Simulation summary

r²SCAN+rVV10 predicts that an unsupported (001) nanosheet comprising 6 cationic layers of orthorhombic Pca21-Hf0.5Zr0.5O2 (polar axis c, Hf and Zr in alternate planes, 1×2 cell, with 2 × (OH⁻ added on the positive face and H⁺ added on the negative face), doped with 2 Y for Hf and 1 O vacancy per 53 Å² cell, dopants in the outermost cation layer at the polarization's positive face) (remark: not checked against measurements; includes a lasting rearrangement of the host) has a solution energy (taking up bixbyite Y2O3 and giving off monoclinic HfO2) of -0.292 eV per Y.
r²SCAN+rVV10 predicts that an unsupported (10-10) slab of corundum-type α-Al2O3 (space group R-3c) containing 8 cation layers (indexed on a 4.8 × 4.8 × 13.0 Å cell, 2×1 cell, bare, doped with 1 Y for Al per 123 Å² cell, dopants in the middle layers) (remark: not checked against measurements) has a solution energy (taking up bixbyite Y2O3 and giving off corundum) of 1.608 eV per Y and a magnitude of the change on doping in the vacuum-level step of 0.03 eV.
r²SCAN on r²SCAN+rVV10 geometries predicts that a free-standing (-111) slab of monoclinic (P21/c) ZrO2 with 6 cation layers (bare slab, 2 Y_Zr + 1 V_O per 44 Å² cell, Y in the topmost cation layer) (remark: not checked against measurements) has a solution energy (taking up bixbyite Y2O3 and giving off monoclinic ZrO2) of -0.271 eV per Y and a change on doping in the vacuum-level step (face near the dopants minus far face) of -1.05 eV.
PBEsol on r²SCAN+rVV10 geometries predicts that an unsupported (001) nanosheet comprising 6 cationic layers of orthorhombic Pca21-HfO2 (polar axis c, 1×2 cell, with 2 × (OH⁻ added on the positive face and H⁺ added on the negative face), doped with 1 Y for Hf and 1 interstitial H per 52 Å² cell, dopants in the outermost cation layer at the polarization's positive face) (remark: not checked against measurements) has a solution energy (taking up bixbyite Y2O3 and H2O and giving off monoclinic HfO2) of -1.198 eV per Y.